Simulation summary

We ran DFT (PBEsol) on Ta2GaB (P63/mmc) and found that its electronic DOS in a window of about ±0.2 eV centered on the Fermi energy is 0.214 states/eV per atom, its Voigt–Reuss–Hill shear modulus is 118.3 GPa, its VRH Young's modulus is 293.6 GPa, its single-crystal elastic constant C11 is 331.9 GPa, its single-crystal elastic constant C12 is 114.4 GPa and its single-crystal elastic constant C13 is 128.4 GPa.

When Li2MgHgF6 (R3) is calculated with DFT (PBEsol), the ΔH_f is -2.63 eV atom⁻¹.